DFT results

| Formula | Symmetry | Functional | Result |
|---|---|---|---|
| tetragonal SrAu4 | #139 | r2SCAN meta-GGA | mean Bader basin volume (Sr) 17.4 Å³; mean Bader basin volume (Au) 23.1 Å³ |
| tetragonal YNi4Cu8 | #139 | r2SCAN meta-GGA | mean Bader basin volume (Y) 14.1 Å³; mean Bader basin volume (Ni) 12.0 Å³; mean Bader basin volume (Cu) 12.5 Å³ |
| orthorhombic CsAu2AsS4 | #23 | r2SCAN+rVV10 | mean Bader basin volume (Cs) 36.9 Å³; mean Bader basin volume (Au) 28.1 Å³; mean Bader basin volume (As) 14.5 Å³; mean Bader basin volume (S) 28.2 Å³ |
| trigonal Tl3CaMn2Cl9 | #164 | r2SCAN+U+rVV10 | mean Bader basin volume (Tl) 32.7 Å³; mean Bader basin volume (Ca) 12.2 Å³; mean Bader basin volume (Mn) 10.7 Å³; mean Bader basin volume (Cl) 29.4 Å³ |